Computed values

Calculations on a Ga atom (bonded to 4 O at 1.82 to 1.88 Å) (the lower in coupling of 2 such) in non-crystalline InGaZnO₄ formed by cooling at 3 kelvin per picosecond (no defects, quench #8) with r2SCAN with semicore states (remark: such values missed their lab check; a learned potential made the glass) yield a gallium-71 quadrupolar coupling C_Q of -17.0 MHz.
With r2SCAN, we obtain for a Ga atom (bonded to 5 O; 3.20 Å from the defect) at an O vacancy holding two H (charge 0; as two H on metals; the missing O was bonded to 3 Ga; nearest metals Ga at 1.7 Å, Ga at 1.9 Å, Ga at 2.1 Å, Ga at 2.9 Å and Ga at 3.2 Å) in glassy Ga₂O₃ (remark: such values missed their lab check; a learned potential made the glass; the sign means little, as η is near 1) a gallium-71 quadrupolar coupling C_Q of -8.5 MHz and an EFG asymmetry parameter η of 0.98.